{"formula": "second transition state in the aqueous cleavage of the Si-O bond of SiF2-O in the ring SiF2O(SiH2O)2 (a cluster model of strained SiO2) by OH⁻", "case": "3 further explicit waters, etchant at 1 mol/L, associative path; at this point: Si-O breaks", "xc": "B3LYP-D4/C-PCM", "Si–O_LG distance (LG: leaving group) [Å]": 2.405, "modulus of the imaginary frequency ω_i [cm-1]": 90}
{"formula": "dmbd adsorbed on Ru/Si-terminated CsCl-type RuSi(110)", "case": "dmbd: 2,3-dimethylbutadiene", "xc": "RPBE//rev-vdW-DF2", "remark": "the same calculation in rev-vdW-DF2 missed its lab check", "chemisorption or physisorption energy (negative if bound) [eV]": 0.10, "energy of formation from CH4(g) and H2(g) [eV]": 6.61}
{"formula": "indium zinc oxide (amorphous, 1 In per 1 Zn)", "case": "In atom (bonded to 6 O at 2.11 to 2.54 Å), non-defective cell, melt-quench realization 1", "xc": "r2SCAN meta-GGA", "remark": "such values missed their lab check, which had only other elements; a learned potential made the glass", "¹¹⁵In C_Q [MHz]": 250, "EFG tensor asymmetry": 0.81}
{"formula": "aqueous cleavage of the Si-O bond of Si(CH=CH2)(OH)2-OSiH3 (a cluster model of a low-k film or a silane's monolayer) by acid hydrolysis with H3O⁺", "case": "explicit solvation by 3 further H2O, 1 mol dm⁻³ etchant, by an associative mechanism", "xc": "ωB97M-V/SMD//B3LYP-D4", "remark": "this method missed its lab check; a structure keeps a stray imaginary mode; probably too high, as the hydronium must stay beside the bond", "Gibbs free energy barrier at 25 °C (largest rise from the reactants or any preceding minimum) [kJ/mol]": 88.3, "log10 of the per-bond transition state theory rate in s⁻¹ at 25 °C in 1 M etchant": -2.7, "decimal logarithm of the second-order Eyring rate coefficient per bond in dm³ mol⁻¹ s⁻¹ at 25 °C and infinite dilution": -2.7}
{"formula": "gas-phase dissociative ionization e⁻ + Ti(NEtMe)2 → Ti(NEtMe)⁺ (rearranged) + NEtMe + 2 e⁻", "xc": "B2GP-PLYP-D3(BJ)//ωB97X-D3(BJ)", "remark": "not checked against measurements", "thermochemical threshold E_th(0 K) [eV]": 9.24}
{"formula": "Ruddlesden-Popper Sr3Ti2O7", "case": "(001) film at +3% biaxial strain, space group Cmc21, the ideal Ruddlesden-Popper cell's axes a ≤ b", "xc": "DFT (PBEsol)", "remark": "the same calculation in PBEsol on the r2SCAN+rVV10 structure missed its lab check", "high-frequency dielectric constant along a": 5.08, "high-frequency relative permittivity ε_∞ in the b direction": 5.08, "optical-frequency dielectric constant for E ∥ c": 5.12}
{"formula": "Mo-Al compound Mo3Al", "sg": "No. 223", "case": "random distribution of Al on the Mo sublattice, defect-to-lattice-site ratio 6.2:100, corresponding to 8% of the molybdenum positions", "xc": "DFT (PBEsol)", "Fermi-level DOS per atom [states/(eV atom)]": 0.48}
{"formula": "an O vacancy with added S near the interface of amorphous Al2O3 on amorphous InGaZn4O7", "case": "0.2 Å into the amorphous Al2O3 from interface 1", "xc": "r2SCAN meta-GGA", "remark": "one site in one model; shallow levels aren't counted", "energetically favored charge state with the Fermi level at the top of the valence band of amorphous InGaZn4O7 [e]": 2, "charge state of lowest formation energy at the conduction band minimum of amorphous InGaZn4O7 [e]": 0.00}
{"formula": "NiAl(110) slab, initially bare, with I surface coverage of 4.3 atoms per square nanometre", "case": "reaction 1/2 I2(g) → I(surface), simulation cell with a 0.92 nm² cross-section parallel to the surface", "xc": "rev-vdW-DF2//r2SCAN+rVV10", "remark": "r2SCAN+rVV10 missed its lab check", "integral reaction energy at this coverage, averaged from zero coverage [eV]": -1.61, "mean reaction energy between 1.1 nm⁻² and this coverage [eV]": -1.62}
{"formula": "bare RuAl(110)", "case": "C atom (in C4H10AlO; bonded to H, O and 2 C) of reacted AlMe2(OiPr) (split into C4H10AlO (on Al and Ru) and CH3 (on Ru)), coverage 1.00 per nm²", "xc": "PBEsol ΔSCF on r2SCAN+rVV10 geometries", "remark": "its lab check passed, but had no case like this; other products may be lower", "C 1s XPS peak position on a Fermi-referenced binding-energy scale calibrated with one measured line [eV]": 286.63}
{"formula": "gas-phase DEA reaction CuCl2 + e⁻ → CuCl⁻ + Cl", "xc": "r2SCAN-D4//ωB97X-D3(BJ)", "remark": "not checked against measurements; the double hybrid and the other functionals disagree", "thermochemical threshold E_th(0 K) [eV]": 1.64}
{"formula": "Re", "sg": "P63/mmc", "case": "Se on Re's site at the I2 stacking fault on (0001)", "xc": "PBEsol on r2SCAN geometries", "remark": "not checked against measurements; the reference site may not be converged", "E_seg at the site nearest the fault plane, negative for binding [eV]": 0.233, "E_seg at the most stable site near the fault, negative for binding [eV]": -0.068}
{"formula": "zircon-type HfSiO4", "case": "point defect N_O, charge 0, Cs symmetry, atom: the defect's N, with 1 Si and 2 Hf as neighbours", "xc": "r2SCAN meta-GGA", "on-site force constant along the stiffest axis (all other atoms fixed) [eV/Å²]": 41.4, "intermediate principal value of the onsite force-constant tensor Φ_ii (all other atoms clamped) [eV/Å²]": 12.3, "smallest eigenvalue of the on-site force-constant matrix with all other atoms held fixed [eV/Å²]": 6.38}
{"formula": "the second transition state in the aqueous cleavage of the Si-Ge bond of Si(OSiH3)3-GeH3 (a cluster model of SiGe under its native oxide) by water", "case": "3 further explicit waters, in pure water, associative path; at this point: Si-Ge breaks and H transfer", "xc": "ωB97M-V/SMD//B3LYP-D4", "bond order (Wiberg) of the Si–Ge linkage to the departing fragment": 0.26, "IAO charge on the central Si atom [e]": 1.86, "IAO partial charge of the leaving germanium atom [e]": -0.31}
{"formula": "Si dangling bond with two Si and one O back bonds near the interface of Si(001) with a HfO2/SiO2 stack", "case": "0.6 Å into the Si from interface 1, the upper (001) face of Si against SiO2, total charge +1, reaction: Si-H + H in a bond of the channel → bare Si + H2", "xc": "HSE06 hybrid DFT", "remark": "one path at one site in one model; the reactants have a lower arrangement; this method missed its lab check", "forward energy barrier [eV]": 0.91, "reaction energy, ΔE [eV]": 0.19}
{"formula": "OSG (SiCOH) with one methyl group per three Si atoms (modeled as Si30C10O55H30)", "case": "reaction Si-O + NH3 → Si-NH2 + H-O of one molecule with one Si-O bond, at the bond with the lowest TS energy found", "xc": "r2SCAN on r2SCAN+rVV10 geometries", "remark": "barely checked against measurements; the glass is a bond-switching model; probably about 0.2 eV too low, to judge by coupled cluster on molecules", "ΔE‡ relative to the molecule's lowest minimum beside the bond [eV]": 1.02}
{"formula": "bare Ru(0001)", "case": "reaction Ru(acac)2(CO)2 → Ru(acac)2(CO)* + CO* (Ru(acac)2(CO)2 = bis(acetylacetonato)dicarbonylruthenium) at a full inhibitor layer of (dimethylamino)trimethylsilane (bound by SiMe3(NMe2) → SiC5H14N* + ½ H2; 1.9 per nm²), 1.57 nm² cell, gas at 10 Pa", "xc": "transition-state theory on rev-vdW-DF2//r2SCAN+rVV10", "remark": "not checked against measurements; a lower path may exist; from a constrained structure, not a true saddle; the inhibitors move aside, over an unknown barrier; the product can fall back, so it assumes a further step that takes 1 s; the top may be a constrained point on the way into the layer; with estimated vibrations", "base-10 logarithm of the per-site net rate in s⁻¹ at 150 °C, assuming no competing reactions": -6.6, "base-10 logarithm of the per-site net rate in s⁻¹ at 250 °C, assuming no competing reactions": -6.8, "base-10 logarithm of the per-site net rate in s⁻¹ at 350 °C, assuming no competing reactions": -8.2}
{"formula": "gas-phase reaction Al(CH3CH(CH2)CH3)Br2 → Al(CH3)Br2 + CH3CHCH2", "xc": "ωB97M(2)//PBE0-D3(BJ)", "remark": "not checked against measurements", "molar enthalpy of reaction at 298 K [kJ/mol]": 82.6}
{"formula": "gas-phase dissociative ionization e⁻ + ZnCl(iPr-amd) → ZnCl⁺ + iPr-amd + 2 e⁻", "case": "iPr-amd: N,N'-diisopropylacetamidinato", "xc": "r2SCAN-D4//ωB97X-D3(BJ)", "remark": "not checked against measurements", "thermochemical threshold E_th(0 K) [eV]": 12.75}
{"formula": "clean amorphous HfO2 surface", "case": "etch step *Hf + *OH + HBr(g) → *Hf-Br + H2O(g) (HBr turning OH into H2O; once the site has reacted with 1 HBr), simulation cell with a 1.19 nm² cross-section parallel to the surface", "xc": "r2SCAN+rVV10", "remark": "one patch of a glass that a learned potential made", "difference in zero-point energy between the transition state and the adsorbed state (TS minus adsorbed) [eV]": -0.04, "zero-point correction to the apparent activation barrier, measured from the separated reactants [eV]": 0.00, "ZPVE correction to the adsorption energy before reaction [eV]": 0.05, "zero-point vibrational energy correction to the overall reaction energy, separated reactants to separated products [eV]": 0.05}
{"formula": "aqueous cleavage of the Si-O bond of Si-OH at a corner of the cube Si8O12, whose other corners bear H (a cluster model of SiO2) by HF2⁻", "case": "explicit solvation by 3 further H2O, 1 mol dm⁻³ etchant, by an associative mechanism", "xc": "B3LYP-D4/C-PCM", "remark": "this method missed its lab check", "free-energy increase ΔG at 25 °C between the two states identified by ωB97M-V as setting the barrier [kJ/mol]": 60.4}
{"formula": "HF* dissociation to F* and H* on the Cu(111) surface", "xc": "r2SCAN+rVV10//rev-vdW-DF2", "remark": "not checked against measurements", "surface reaction energy ΔE, each adsorbate in its own cell [eV]": -0.61}
{"formula": "α-cristobalite SiO2(101) with 4.9 single silanols per nm²", "case": "band of the antisymmetric C-H stretch of CH3 bonded to N (the higher in wavenumber of 2 such; 3 modes per cell) at the reacting site before the step O-Hf(C5H5)(NMe2)2* → O-HfH(C5H5)(NMe2)* + MeN=CH2 (earlier: HfCp(NMe2)3 binds at O-H and loses NMe2 as HNMe2), 1.6 nm² cell", "xc": "DFT (PBEsol)", "remark": "such values missed their lab check in r2SCAN+rVV10", "intensity-weighted average harmonic wavenumber [cm-1]": 3026}
{"formula": "polar orthorhombic (Pca21) Hf0.5Zr0.5O2 with Ce on 6.25% of the cation sites", "case": "clamped to the polar phase's (001) plane at -1% biaxial strain, in its own lowest orientation, one quasi-random Hf15Zr15Ce2O64 cell", "xc": "r2SCAN+rVV10", "effective coordination number of Ce": 6.7, "mean bond length at Ce sites [Å]": 2.255, "effective coordination number of Hf": 6.8, "mean bond length at Hf sites [Å]": 2.128, "effective coordination number of Zr": 6.8, "mean bond length at Zr sites [Å]": 2.140}